First-principles data

t-phase ZrO2 (P42/nmc) with 6.25% Eu (cation-site basis) and 1.56% compensating O vacancies (O-site basis), stress-free, Zr30Eu2O63 SQS supercell, one configuration by HSE06 (remark: the same calculation in r2SCAN+rVV10 missed its lab check) -> mean static permittivity (at fixed strain) 45.0, lowest principal static permittivity (at fixed strain) 21.4, middle principal static permittivity (at fixed strain) 56.0, highest principal static permittivity (at fixed strain) 57.6
SiH2I2* dissociating into SiHI2* and H* on Ru/Si-terminated RuSi (CsCl type) (110) precovered with 3.1 PF3 per square nanometre, surface cell area 0.97 nm² by optB88-vdW//rev-vdW-DF2 (remark: the same calculation in rev-vdW-DF2 missed its lab check on clean surfaces' barriers) -> reverse activation barrier from the separately adsorbed products 1.01 eV, energy of the transition state relative to the gas-phase reactant -0.75 eV
β-Si3N4(0001) functionalized with NH2 at 6.0/nm² and NH at 6.0/nm², band of the skeletal bend at Mo bonded to four N (mixed with the skeletal bend at N bonded to two C and Mo; 2 modes per cell) at the reacting site after the step N-H* + Mo(NtBu)2(NMe2)2 → N-Mo(NtBu)2(NMe2)* + HNMe2, cell area 1.5 nm² by rev-vdW-DF2 (remark: such values missed their lab check in r2SCAN+rVV10; the product may have lower forms; less sure, as it couples to atoms that were held) -> harmonic wavenumber (intensity-weighted mean) 326 cm-1
amorphous Ga-Zn oxide (Ga:Zn = 1:1), O atom (neighbours Ga at 1.91 Å (which has 4 O), Zn at 2.01 Å (5 O), Zn at 2.03 Å (4 O), Zn at 2.09 Å (4 O); 3.14 Å from the defect) at an O vacancy holding two H (charge 0; as two H on metals; the missing O was bonded to 2 Ga and 1 Zn; nearest metals Ga at 1.7 Å, Ga at 2.9 Å, Ga at 3.1 Å, Zn at 3.6 Å and Ga at 3.7 Å) by LAK on r²SCAN geometries (remark: such values missed their lab check; a learned potential made the glass; includes a lasting rearrangement of the glass) -> quadrupole coupling C_Q of ¹⁷O 2.40 MHz, field-gradient asymmetry η 0.84
one H atom on freestanding graphene with a di-vacancy by r²SCAN+rVV10 (remark: barely checked against measurements; bonds of the sheet break open) -> energy relative to ½ H2 (at its deepest site) -0.38 eV, energy relative to an adatom on the pristine sheet (at its deepest site) -1.86 eV
amorphous SiO2 with one OH group to six Si (modelled as Si36O75H6), reaction Si-OH + CH3OH → Si-OCH3 + H2O of one molecule with one Si-OH bond, at one 1.61 Å bond picked as typical, with the attacked Si bonded to 4 O, and the leaving O to 1 H and 1 Si at an angle of 127° to the bond by PBE0-D3(BJ) on r²SCAN+rVV10 geometries (remark: barely checked against measurements; the glass is a bond-switching model; probably about 0.2 eV too low, to judge by coupled cluster on molecules; the highest of 2 saddles; a higher saddle may lie on the way) -> transition-state energy (relative to the free gas and the empty glass) 1.09 eV, activation barrier (from the molecule's lowest state beside the bond) 1.54 eV
amorphous In-Ga-Zn-O (In:Ga:Zn = 3:1:1), O atom (bonded to 3 In and 1 Ga; 2.71 Å from the defect) at an O vacancy with one H 2.7 Å away (charge -1; as H on metal; the missing O was bonded to 4 In; the metals nearest to the vacant site are In at 1.9 Å, In at 2.3 Å, In at 2.6 Å, In at 2.7 Å and In at 2.8 Å) by r2SCAN (remark: not checked against measurements; a learned potential made the glass; it may ionize in a larger cell; metals trap two of the electrons, and in HSE06 such forms are almost never as stable as charge +1; without the cell's charged background, about 0.2 eV higher per unit of positive charge; with the core hole its sign may differ) -> initial-state O 1s binding-energy shift (relative to its element's mean in the defect-free film) 0.26 eV, initial-state O 1s binding-energy shift (relative to the same atom without the defect) -0.43 eV
Mg in place of one Si atom 3.3 Å below the Ni/Si-terminated NiSi(010) surface, axes b < a < c by RPBE on rescaled rev-vdW-DF2 geometries (remark: the same calculation in rev-vdW-DF2 missed its lab check on pure metals) -> substitution energy (Mg taken from solid Mg, Si returned to solid Si) 0.56 eV, segregation energy (from the like site 5.0 Å deep, negative if this site is favored) -0.19 eV